DFT results

1. Na2ZnSi3O8 (P21): r2SCAN powder d 0.13 pm/V, largest d with pump and harmonic polarised alike 0.22 pm/V, Miller ratio 0.040 pm/V
2. Zn₅Se₄S (P3m1): r2SCAN powder d 10.2 pm/V, largest d with pump and harmonic polarised alike 21.6 pm/V, Miller ratio 0.076 pm/V
3. YCuSc₄S₈ (R3m): r2SCAN powder d 38.7 pm/V, largest d with pump and harmonic polarised alike 63.8 pm/V, Miller ratio 0.173 pm/V
4. β-NaFeO2-type LiGaS₂: r2SCAN powder d 4.83 pm/V, largest d with pump and harmonic polarised alike 9.48 pm/V, Miller ratio 0.109 pm/V
5. C₇H₃N₂NaO₆ (P3₁21): r2SCAN powder d 1.46 pm/V, largest d with pump and harmonic polarised alike 2.12 pm/V, Miller ratio 0.251 pm/V
6. HgCd₃Te₄ (P4̄m2): r2SCAN powder d 117 pm/V, largest d with pump and harmonic polarised alike 160 pm/V, Miller ratio 0.251 pm/V
7. AgCu₂PS₄ (I4̄2m): r2SCAN powder d 21.5 pm/V, largest d with pump and harmonic polarised alike 29.4 pm/V, Miller ratio 0.062 pm/V
8. MgHg₂Se₂S (Cmc2₁): r2SCAN powder d 30.0 pm/V, largest d with pump and harmonic polarised alike 47.7 pm/V, Miller ratio 0.123 pm/V
9. Y3AlSe6 (Cmc21): r2SCAN powder d 7.73 pm/V, largest d with pump and harmonic polarised alike 11.6 pm/V, Miller ratio 0.043 pm/V
10. Ag₄HgGe₂S₇ (Cc): r2SCAN powder d 32.2 pm/V, largest d with pump and harmonic polarised alike 57.3 pm/V, Miller ratio 0.136 pm/V
11. Zr3GeO8 (I-42m): r2SCAN powder d 3.25 pm/V, largest d with pump and harmonic polarised alike 4.44 pm/V, Miller ratio 0.060 pm/V
12. Na₃La₂(BO₃)₃ (Amm2): r2SCAN powder d 1.25 pm/V, largest d with pump and harmonic polarised alike 1.79 pm/V, Miller ratio 0.154 pm/V
13. SnSb₂Se₅ (P1): r2SCAN powder d 26.2 pm/V, largest d with pump and harmonic polarised alike 45.8 pm/V, Miller ratio 0.125 pm/V
14. Ag₂CdSnS₄ (Pc): r2SCAN powder d 14.3 pm/V, largest d with pump and harmonic polarised alike 29.8 pm/V, Miller ratio 0.081 pm/V
15. C₃H₅N₅O₃Zn (Cc): r2SCAN powder d 2.04 pm/V, largest d with pump and harmonic polarised alike 3.19 pm/V, Miller ratio 0.353 pm/V
16. BaSrMgP2 (Cmc21): r2SCAN powder d 11.0 pm/V, largest d with pump and harmonic polarised alike 27.1 pm/V, Miller ratio 0.046 pm/V
17. Ga₃AsTe₂Se (Cm): r2SCAN powder d 82.5 pm/V, largest d with pump and harmonic polarised alike 124 pm/V, Miller ratio 0.134 pm/V
18. LiNbO₂ (R3m): r2SCAN powder d 46.4 pm/V, largest d with pump and harmonic polarised alike 67.2 pm/V, Miller ratio 0.126 pm/V
19. AlPS₄ (P4̄2c): r2SCAN powder d 6.25 pm/V, largest d with pump and harmonic polarised alike 8.54 pm/V, Miller ratio 0.202 pm/V
20. CaHfSi₂O₇ (C2): r2SCAN powder d 0.86 pm/V, largest d with pump and harmonic polarised alike 1.24 pm/V, Miller ratio 0.092 pm/V
21. TeSe₂O₆ (R3): r2SCAN powder d 3.67 pm/V, largest d with pump and harmonic polarised alike 5.15 pm/V, Miller ratio 0.061 pm/V
22. TlNbOBr4 (C2): r2SCAN powder d 20.5 pm/V, largest d with pump and harmonic polarised alike 33.1 pm/V, Miller ratio 0.274 pm/V
23. SrCaSn₂O₆ (Pmn2₁): r2SCAN powder d 0.35 pm/V, largest d with pump and harmonic polarised alike 0.85 pm/V, Miller ratio 0.013 pm/V
24. SrSn₃O₄ (P6̄2c): r2SCAN powder d 4.06 pm/V, largest d with pump and harmonic polarised alike 5.89 pm/V, Miller ratio 0.037 pm/V